DFT results

Compound  Space group  Case  Functional  Remark  Result
MgCd2SeTe2  P1  Sb atom occupying a Se lattice site (next to 2 Cd and 2 Mg), 1-in-6 replacement  B3LYP  doubtful  calculated maximum bandgap in the neighbourhood of the Fermi energy 0.876 eV
Ru2CoNi2Al5  P4mm  (110) surface, 8.3 Å film  r2SCAN+rVV10  doubtful: it includes the strain energy of another functional's geometry  γ_surf 2.39 J/m²